Calculations on holes in SrCaYBiO6 (P-1) with r2SCAN + spin-orbit coupling yield a highest power factor over relaxation time (300 K) of 15 ×10¹⁰ W/(m K² s), a highest power factor over relaxation time (600 K) of 22 ×10¹⁰ W/(m K² s) and a highest power factor over relaxation time (900 K) of 24 ×10¹⁰ W/(m K² s).